Calculated properties

formula; symmetry; method; orientationally averaged effective hole mass (harmonic average) [mₑ]; G_Hill [GPa]; Young's modulus E in the Hill approximation [GPa]; elastic modulus C11 [GPa]; elastic modulus C12 [GPa]
CaPbSSe; R3m; DFT-PBEsol; 0.292; 32.09; 80.87; 93.86; 29.87